First-principles data

InSi₂SbO₈ (I-4m2) by vdW-DF-C09 -> harmonic average of the effective mass of holes over crystal directions 2.724 m_0
ScPb₂BiO₆ (Fm-3m) by PBE (remark: doubtful) -> harmonic average of the effective mass of holes over crystal directions 1.568 m_0
Cs₆OBr₄ (R-3c) by SCAN (remark: doubtful) -> harmonic average of the effective mass of holes over crystal directions 8.284 m_0
YAl₃N₄ (Pm-3m) by PBE -> harmonic average of the effective mass of holes over crystal directions 0.411 m_0
MgZnAl4O8 (Cm), +1.5% biaxial strain in the (001) plane, other dimensions held by r2SCAN (remark: doubtful) -> harmonic average of the effective mass of holes over crystal directions 5.372 m_0, total energy per atom referenced to zero strain 5.633 meV/atom
lead zirconate titanate 50/50 (Pmm2), -0.75% strain applied along the [100] axis by PBEsol (remark: doubtful) -> harmonic average of the effective mass of holes over crystal directions 0.520 m_0
AlB₅N₆ (R32) by PBE+D3(BJ) -> harmonic average of the effective mass of holes over crystal directions 1.001 m_0
gallium(II) selenide, 2D sheet, +1% uniaxial strain along the shortest lattice vector by PBEsol -> harmonic average of the effective mass of holes over crystal directions 2.937 m_0, total energy per atom referenced to zero strain 0.561 meV/atom, uniaxial membrane stress (negative in compression) 0.691 N/m
B₃NAs₂ (Imm2) by GLLB-SC -> harmonic average of the effective mass of holes over crystal directions 0.251 m_0
Sn₅GeSi₁₀ (P2) by mBJ -> harmonic average of the effective mass of holes over crystal directions 0.189 m_0
Mg₂CdZnS₄ (Pm) by PBEsol -> harmonic average of the effective mass of holes over crystal directions 0.447 m_0, Hill shear modulus 20.54 GPa, Young's modulus (Voigt–Reuss–Hill average) 55.60 GPa
TiSi₃C₄ (P3m1) by PBE -> harmonic average of the effective mass of holes over crystal directions 0.719 m_0
ScNbO4 (Cmmm) by PBEsol -> harmonic average of the effective mass of holes over crystal directions 2.066 m_0, Hill shear modulus 92.21 GPa, Young's modulus (Voigt–Reuss–Hill average) 239.6 GPa
lithium orthozirconate (Cmcm) by vdW-DF-cx -> harmonic average of the effective mass of holes over crystal directions 2.132 m_0
Zn₃SSeTe (P3m1), (0001) plane strained biaxially by -0.75% by PBE (remark: doubtful: the gap is so narrow that the bands may be inverted) -> harmonic average of the effective mass of holes over crystal directions 0.205 m_0
CdB₂ZrO₆ (R-3) by PBEsol -> harmonic average of the effective mass of holes over crystal directions 1.203 m_0
PbCP₂H₅I₃ (Amm2) by PBE -> harmonic average of the effective mass of holes over crystal directions 0.765 m_0
TlGeI₃ (R3m) by mBJ -> harmonic average of the effective mass of holes over crystal directions 0.200 m_0
AsTaF₈ (Cmmm), at 1.5 GPa by PBE+D3(BJ) (remark: doubtful) -> harmonic average of the effective mass of holes over crystal directions 2.250 m_0
OsSbS (P21/c), +1.5% uniaxial strain along [100] by LDA -> harmonic average of the effective mass of holes over crystal directions 0.557 m_0
brannerite-type cadmium metavanadate, (010) plane strained biaxially by +1% by PBEsol -> harmonic average of the effective mass of holes over crystal directions 1.127 m_0, total energy per atom referenced to zero strain 0.785 meV/atom, average in-plane stress (tensile positive) 1.214 GPa
CuGaW₂O₈ (C2/c) by PBEsol -> harmonic average of the effective mass of holes over crystal directions 1.984 m_0
K₄BeP₂ (R-3m) by PBEsol (remark: doubtful) -> harmonic average of the effective mass of holes over crystal directions 2.499 m_0
ScSbSe₂Te (R3m), +2.25% strain along the [1-100] axis, no transverse cell relaxation by PBE+D3(BJ) -> harmonic average of the effective mass of holes over crystal directions 0.434 m_0, total energy per atom referenced to zero strain 3.314 meV/atom, σ (uniaxial, tension positive) 1.804 GPa